DFT results

Crystal  System  Theory  Remark  Excess energy over the rutile-type (P42/mnm) bulk crystal [meV per cation]  Relative energy of the corresponding bulk phase (bulk rutile, P42/mnm, taken as zero) [meV per cation]
a free-standing (101) film of 3 cation layers cut from anatase (I41/amd) TiO2  bare  r²SCAN on r²SCAN+rVV10 geometries  not checked against measurements; these methods wrongly put other TiO2 phases below rutile  218.0  -42.5